Simulation summary

Crystal & System & Functional & Remark & (+4/+3) charge transition level above the a-InGaZnO4 VBM [eV] & (+3/+2) charge transition level above the a-InGaZnO4 VBM [eV] \\
\hline
near-interfacial V_O defect with one Se atom added, a-SiO2 on a-InGaZnO4 & at a depth of 0.8 Å in amorphous InGaZnO4 from interface 1 & HSE & one site in one model; includes a wider rearrangement of the stack; this method missed its lab check & 1.50 & 1.60 \\